According to RPBE, fcc Cu Σ7 (321)[$\bar{1}$11] symmetrical tilt boundary containing Pd (area per solute atom of 0.96 nm²) (remark: only its sign in r2SCAN was checked against measurements) has a Rice-Wang change in work of separation per solute atom, solute at its most stable site on either fracture surface (negative if embrittling) of 0.14 eV.
According to HSE06 on r2SCAN+rVV10 geometries, a bilayer of GaSe-type GaInS2 (S-Ga-In-S from the bottom) on PtSe2 in AbC AccA stacking (sites lettered from the bottom, anions in capitals, strained to a common lattice) (remark: not checked against measurements) has a calculated band-gap energy of 2.0 eV.
At the r2SCAN-D4//ωB97X-D3(BJ) level, the gas-phase formation of Ti(OH)$_{2}$I$_{2}$ and HI from Ti(OH)I$_{3}$ and H$_{2}$O by protonolysis (remark: the same calculation in ωB97M-V missed its lab check on transition metals' reaction enthalpies; a structure keeps a stray imaginary mode) shows a reaction enthalpy ΔH$_{r}$ (298 K) of 1.6 kJ/mol.
According to r2SCAN ΔSCF on r2SCAN+rVV10 geometries, a C atom (bonded to 2 H, N and C; one of 4 alike) of intact adsorbed Hf(NEtMe)4 on hydroxylated m-HfO$_{2}$($\bar{1}$11) with 2.3 terminal OH, 2.3 bridging OH and 2.3 H$_{2}$O per nm² (at a coverage of 0.76/nm²) (remark: its lab check passed, but had no case like this; at best metastable, as a reacted form is lower; a bond of the surface opens) has a BE(C 1s) relative to E$_{vac}$ of the surface prior to adsorption (single-line experimental calibration) of 290.01 eV.
According to HSE06, Cr migration by the interstitial mechanism in BN in F-43m (path: the lowest for long-range travel, charge +2) (remark: not checked against measurements) has a migration energy barrier of 2.37 eV, a volume of migration, defined as +∂E$_{m}$/∂p of 1.3 Å³, a rate of change of the diffusion barrier with equibiaxial tensile strain in the (001) plane, lowest value over orientations of -65 meV/%, a rate of change of the diffusion barrier with equibiaxial tensile strain in the (001) plane, highest value over orientations of -22 meV/%, a smallest signed change in migration barrier per unit tensile strain over all orientations, uniaxial stress along [110] of -257 meV/% and a largest (most positive) strain coefficient of the migration energy among orientations, under uniaxial tension along [110] of 161 meV/%.
According to r2SCAN-D4/SMD//B3LYP-D4, the aqueous-phase H$_{2}$O$_{2}$ oxidation of the SiH$_{2}$(SiH$_{3}$)-SiH$_{3}$ cluster model of Si at its Si-Si bond (6 additional explicit water molecules, 1 M etchant, stepwise oxidation) (remark: this method missed its lab check) has a largest free energy barrier at 25 °C measured from the reactants or any preceding minimum of 78.3 kJ/mol and a log10 of the per-bond transition state theory rate in s⁻¹ at 25 °C in 1 M etchant of -0.9.
According to optB86b-vdW on r2SCAN geometries, beryllium diffusing by the vacancy mechanism in Ru$_{2}$Al$_{3}$ in I4/mmm (Al-site substitutional–vacancy pair, vacancy also on the Al site) (remark: the same calculation in r2SCAN missed its lab check) has an activation energy of diffusion at a fixed vacancy concentration of 0.89 eV.
At the r2SCAN level, $\mathrm{Na_{Zn}}$-$\mathrm{In_{Zn}}$ in wurtzite ZnO (charge 0, Cs symmetry, atom: the defect's Na, with 4 O as neighbours) shows an on-site IFC along the stiffest principal axis (rest of the lattice fixed) of 8.06 eV/Å², an on-site force constant along the intermediate principal axis (all other atoms fixed) of 7.54 eV/Å² and an on-site force constant along the softest direction (all other atoms fixed) of 5.72 eV/Å².
At the transition-state theory on HSE06-D3(BJ)//r2SCAN+rVV10 with a ωB97M-V cluster correction level, the reaction O-H* + Mg(EtCp)2 → O-Mg(EtCp)* + EtCpH (first ligand exchange) on low-cristobalite SiO$_{2}$(101) carrying 4.9 single (Q³) SiOH groups per 100 Å² (simulation box cross-sectional area: 1.63 nm2) (remark: r2SCAN+rVV10 missed its lab check on barriers; the products lie above the transition state) shows a lg(k/s⁻¹) for passage over the barrier from the adsorbed state at 100 °C of 9.1, a lg(k/s⁻¹) for passage over the barrier from the adsorbed state at 200 °C of 9.9, a lg(k/s⁻¹) for passage over the barrier from the adsorbed state at 300 °C of 10.4 and a lg(k/s⁻¹) for passage over the barrier from the adsorbed state at 400 °C of 10.8.
According to r2SCAN, Si3Ge (P-4m2) with In on 3.12% of the Ge sites (3.8×10²⁰ cm⁻³) (ordered alloy, periodic array of neutral dopants, at the undoped r2SCAN lattice, no spin-orbit coupling) (remark: not checked against measurements) has a Fermi level position below the valence band maximum of 0.179 eV and a Fermi level position below the conduction band minimum of 0.633 eV.
According to optB88-vdW//rev-vdW-DF2, AlH$_{2}$–N(CH$_{3}$)$_{3}$ bond cleavage in adsorbed AlH$_{2}$(N(CH$_{3}$)$_{3}$), leaving AlH$_{2}$* and N(CH$_{3}$)$_{3}$*, on the Al/Ru-terminated (110) surface of RuAl (remark: this method puts whole depositions too far uphill) has a ΔE of reaction with adsorbates at infinite separation of 0.42 eV.
According to HSE06, $\mathrm{Vac_{O}}$-$\mathrm{Y_{La}}$ in A-La$_{2}$O$_{3}$ (minimum-energy configuration at every charge state) (remark: the supercell may bias an open shell's anisotropy; not checked against measurements) has an ε(+1/0) − E$_{VBM}$ at ΔV/V = -1.5% (hydrostatic) of 4.179 eV, an ε(+1/0) − E$_{VBM}$ at ΔV/V = +1.5% (hydrostatic) of 4.132 eV, a CTL (+1/0) referenced to the valence band edge, -2% in-plane biaxial strain on (001) of 4.088 eV, a CTL (+1/0) referenced to the valence band edge, +2% in-plane biaxial strain on (001) of 4.120 eV, a Fermi level above E$_{V}$ at which the stable charge state changes between +1 and 0, for the lowest-energy defect orientation at -1% strain under uniaxial stress along [100] of 4.123 eV and a Fermi level above E$_{V}$ at which the stable charge state changes between +1 and 0, for the lowest-energy defect orientation at +1% strain under uniaxial stress along [100] of 4.144 eV.
According to r2SCAN, $\mathrm{N_{O}}$-$\mathrm{Mg_{Ti}}$ in anatase TiO$_{2}$ (defect charge 0, C1 point symmetry) has a bond length r(N–O) in the defect centre of 1.372 Å and a total magnetic moment (spin contribution) of 1 Bohr magnetons.
At the r2SCAN level, 1L SnGeSeTe (SnS-type, top Ge/Te, bottom Sn/Se) (in a form with the cell's two metals shifted opposite ways, on the polar form's lattice) (remark: not checked against measurements) shows an energy referenced to the polar state of 121.59 meV per 4-atom cell.
According to PBEsol (partly with r2SCAN force constants) + T-matrix, the point defect $\mathrm{H_{i}}$ in zinc-blende GaSb in F$\bar{4}$3m (charge state +1) (remark: not checked against measurements; the defect's scattering is probably a little low; a charged defect's resonance can depend on the cell's size; the host's gap nearly or wholly closes in this functional; rough, as an atom is too loosely held to be harmonic) has a ν$_{res}$, lowest resonant scattering frequency of phonons, sharp or broad, from phase shifts of 1.2 THz.
At the r2SCAN with semicore states level, an O atom (bonded to 2 In and 2 Zn at 1.98 to 2.19 Å) in a-InZnO (In:Zn = 2:1) (undefected host, quenched structure no. 8) (remark: such values missed their lab check; a learned potential made the glass) shows a NQCC C_Q for ¹⁷O of -2.30 MHz.